IrFe<sub>6</sub>Si (No. 123) was studied in r2SCAN meta-GGA, where its DOS at E<sub>F</sub> equals 0.77 per eV per atom.
Within r²SCAN+rVV10, C<sub>2</sub>H<sub>8</sub>Co<sub>2</sub>O<sub>8</sub>P<sub>2</sub> (No. 14) is found to have an average QTAIM charge of Co of 1.43 e, an average QTAIM charge of H of 0.35 e, an average QTAIM charge of C of -0.68 e, an average QTAIM charge of P of 3.65 e and an average QTAIM charge of O of -1.45 e.
Within r²SCAN+U shifted to the HSE06 gap, Cr<sub>3</sub>NaO<sub>8</sub> (No. 12) is found to have a refractive index at 589 nm at 15° to the c axis of 2.26, a refractive index n at 17° from [100] (λ = 589 nm) of 2.30 and a refractive index n for 589 nm light polarised nearly perpendicular to (010) of 2.34.
Within r2SCAN meta-GGA, V<sub>8</sub>CN<sub>2</sub> (No. 12) is found to have a plasma frequency of 3.04 eV, a v<sub>F</sub>,rms of 2.57 ×10⁵ m/s, a λ × ρ<sub>0</sub> of 14.5 ×10⁻¹⁶ Ω m², a lowest Drude plasma frequency of 2.75 eV, a ħω_p (max) of 3.21 eV and a resistivity scaling figure of merit ρλ for the best axis of 12.9 ×10⁻¹⁶ Ω m².